With r2SCANh, we obtain for B4AsP3 (space group P-43m, no. 215) (remark: doubtful: it includes the strain energy of another functional's geometry) a ΔE_mix vs. F-43m BP and F-43m BAs of 12.17 meV atom⁻¹.